Calculations on a Cd2ZnSe2S(1 1 0) slab (Cmc21, #36) with r²SCAN yield a specific surface energy of 0.37 J/m². With r²SCAN, we obtain for an InSn4Bi(0 1 0) slab (C2/m, #12) (remark: perhaps lowered by a distortion) a specific surface energy of 0.27 J/m². Calculations on a VB3(4 0 -1) slab (C2/m, #12) with r²SCAN yield a specific surface energy of 3.11 J/m². With r²SCAN, we obtain for the (100) surface of Nb2CuAl3 (P4332) a specific surface energy of 2.39 J/m². Calculations on a NbVO5(0 1 0) slab (Cc, #9) with r²SCAN yield a specific surface energy of 0.92 J/m². Calculations on a Tb2Rh6Si(3 1 1) slab (Fm-3m, #225) with r²SCAN yield a specific surface energy of 2.08 J/m². Calculations on the (211) surface of Y2Pt2O7 (Fd-3m) with r²SCAN (remark: may be polar) yield a specific surface energy of 2.17 J/m². Calculations on the (110) surface of Y3Sb2Te (I4/mmm) with r²SCAN yield a specific surface energy of 0.54 J/m². With r2SCAN+rVV10, we obtain for an InSn2Br5(3 1 0) slab (I4/mcm, #140) a specific surface energy of 0.25 J/m². Calculations on a Ga4SnSb2Se(1 2 1) slab (I-4, #82) with r2SCAN+rVV10 yield a specific surface energy of 0.67 J/m². Calculations on a Ta4GeB(1 0 2) slab (P4/mcc, #124) with r²SCAN yield a specific surface energy of 2.74 J/m². Calculations on a Ba4BiS2(0 0 1) slab (Cmcm, #63) with r²SCAN yield a specific surface energy of 0.48 J/m².